DFT results

transition-state theory on rev-vdW-DF2//r2SCAN+rVV10 (no better than guessing on published processes) run on pristine TiN(100) against an amorphous SiO2 surface carrying 4.1 OH groups per nm², initial uptake of tricarbonyl(trimethylenemethane)ruthenium after the inhibitor trichloro(propyl)silane (100 Pa; a full layer wherever it stays), precursor at 10 Pa (remark: this method missed its lab check on sticking probabilities; first steps on ideal surfaces, not a film's selectivity; one patch of a glass that a learned potential made; the limits are for a further step that takes 1 s or no time; the reference surface relaxed to a lower form; the slab has a lower form; this approach missed its lab check on selectivity; uptake on TiN(100) is rough) finished: lower limit of log10 of the uptake rate on TiN(100) over that on SiO2 at 250 °C = -6.7, lower limit of log10 of the uptake rate on TiN(100) over that on SiO2 at 350 °C = -7.5, upper limit of the common logarithm of the ratio of the uptake rate on the (100) surface of TiN to that on SiO2 at 250 °C = -2.5, upper limit of the common logarithm of the ratio of the uptake rate on the (100) surface of TiN to that on SiO2 at 350 °C = -0.1